First-principles data

ordered MgS0.5Te0.5 (#123), at a pressure of 4 GPa
functional: r2SCAN
change in volume: -5.621 %

corundum (Al2O3), at a pressure of 3 GPa
functional: PBEsol
change in volume: -1.193 %

ordered Ga0.6Al0.4As0.6Sb0.4 (#119), at a pressure of 3 GPa
functional: PBE
change in volume: -4.740 %

Pb2TiNbO6 (P4/mmm), at 15 GPa
functional: PBE
change in volume: -7.126 %